Simulation summary

PET-MAD-S 1.6 (machine-learned potential) predicts that ordered PbS0.4Se0.2Te0.4 [#166] has a heat of formation of -0.61 eV per atom.
DFT-PBEsol gives KLaRu2O6 [#123] (remark: doubtful) a heat of formation of -1.83 eV per atom.
DFT-r2SCAN predicts that Na3VSSe3 [R3m] has a heat of formation of -1.08 eV per atom.
DFT-r2SCAN gives ordered Ba0.5Sr0.5HfO3 [#225] a heat of formation of -3.63 eV per atom.
DFT-HSE06 predicts that ScTa2In4 [#139] has a heat of formation of -0.08 eV per atom.
RPA@r2SCAN gives CaLi4Sb2 [#166] (remark: doubtful: it includes the strain energy of another functional's geometry) a heat of formation of -0.87 eV per atom.
optB86b-vdW predicts that ScZr4TiGe4 [P4/m] (remark: doubtful: it includes the strain energy of another functional's geometry) has a heat of formation of -0.81 eV per atom.
DFT-r2SCAN predicts that BaBi2 [P21/m] has a heat of formation of -0.80 eV per atom.
DFT-PBEsol gives AgAlSiS4 [I-4] a heat of formation of -0.72 eV per atom.
DFT-PBEsol predicts that TiNi4 [#166] has a heat of formation of -0.01 eV per atom.
DFT-HSE06 gives Hf2TaNiSi4 [Pmm2] (remark: doubtful: it includes the strain energy of another functional's geometry) a heat of formation of -0.38 eV per atom.
TM predicts that BaAuPdGe2 [#119] (remark: doubtful: the cell isn't fully relaxed) has a heat of formation of -0.57 eV per atom.
DFT-PBEsol gives InSbSe3 [#9] a heat of formation of -0.31 eV per atom.
DFT-PBEsol gives ordered InP0.6As0.4 [#5] a heat of formation of -0.20 eV per atom.
DFT-r2SCAN predicts that ordered Nb0.8Ta0.2C [#87] has a heat of formation of -0.70 eV per atom.
DFT-r2SCAN predicts that SnZnSSe [#186] has a heat of formation of -0.51 eV per atom.
LAK predicts that RuTeSe [#10] (remark: doubtful: it includes the strain energy of another functional's geometry) has a heat of formation of -0.33 eV per atom.
vdW-DF-C09 gives Sc4PAsSb2 [P2/m] (remark: doubtful: it includes the strain energy of another functional's geometry) a heat of formation of -1.25 eV per atom.
MACE-MPA-0 (machine-learned potential) gives FeNi6 [#166] a heat of formation of 0.00 eV per atom.
DFT-HSE06 predicts that Ba2TlP2 [Cmc21] (remark: doubtful: it includes the strain energy of another functional's geometry) has a heat of formation of -0.81 eV per atom.
DFT-PBEsol gives Nb2Mn2FeAl [Cmcm] a heat of formation of -0.27 eV per atom.
DFT (LDA) predicts that Re2MoSe4Te2 [P3m1] (remark: doubtful: it includes the strain energy of another functional's geometry) has a heat of formation of -0.15 eV per atom.
DFT-r2SCAN predicts that Pr2PdZnO6 [#148] has a heat of formation of -2.42 eV per atom.
DFT-HSE06 gives ScTi2NiO6 [#146] (remark: doubtful: it includes the strain energy of another functional's geometry) a heat of formation of -2.97 eV per atom.